Calculated properties

Formula  Space group  Theory  Remark  Energy of mixing from NbIr and VIr in the P4/mmm structure [meV/atom]
NbVIr2  P4/mmm, tetragonal  PET-OMAD-S (machine-learned potential)  -  17.00
NbV3Ir4  I4/mmm, tetragonal  BEEF-vdW  doubtful: it includes the strain energy of another functional's geometry  25.01